Calculated properties

BeMg2Te2Se (Cm); HSE; mean electron effective mass 0.24 electron masses